Calculations on nitrogen substituting for oxygen (N_O) in m-hafnium oxide (on the O site with 3 Hf neighbours at a mean 2.08 Å, net spin 1 μB at charge +4 and 0 μB at charge +3, in a metastable form at charge +4) with DD-r²SCAN (remark: it has rearranged away from the named sites; one charge is never the lowest (negative U); such values missed their lab check) yield a luminescence band width at 0 K for capture of an electron by the defect with charge +4 of 0.59 eV.